{"formula": "YAu2Al3", "sg": "P6/mmm", "case": "Sn substituting for Al, 1 in 18", "xc": "WC", "D(E) averaged from about 0.4 eV below to about 0.4 eV above E_F [states/eV per atom]": 0.307}
{"formula": "Tl2Pb2Se3", "sg": "P-1, #2", "case": "cadmium replacing thallium (CdTl), site fraction 1/8", "xc": "r2SCAN meta-GGA", "unit-cell edge length a [Å]": 4.357, "lattice parameter b [Å]": 6.913, "lattice constant c [Å]": 7.555, "mean dopant-site bond length (CN = 7) [Å]": 3.278, "relative change in volume per atom [%]": -2.405}
{"formula": "MgO2", "sg": "Pa-3", "case": "Ni substituting for Mg, 1 in 16", "xc": "r²SCAN+rVV10", "net spin magnetisation per cell [μ_B]": 2, "maximum atom-resolved spin moment [μ_B]": 1.645}
{"formula": "Li5NbO5", "sg": "C2/c, #15", "case": "neutral lithium vacancy (VLi) (site 1 of 3), 44-atom simulation cell", "xc": "HSE06 hybrid DFT", "remark": "doubtful: the run may have ended in a false, metastable or unconverged electronic or spin state", "calculated width of the largest electronic gap close to E_F [eV]": 4.508, "calculated energy gap between occupied and unoccupied states [eV]": 0.000, "maximum atom-resolved spin moment [μ_B]": 0.267}